Simulation summary

Ga4BSb5 (No. 160) (same cell size and shape as Al4BSb5) was studied in WC, where its calculated band-gap energy equals 0.00 eV. Within DFT-PBEsol, ordered In0.5Al0.5Zr3 (No. 123) is found to have a compression modulus of 106 GPa.